First-principles data

With r²SCAN, we obtain for CsBeH3 in C2/m an electron mass (along b) of 0.45 m_e, an electron mass (at 26° from [101]) of 0.61 m_e and an electron mass (at 11° from [10−1]) of 5.7 m_e.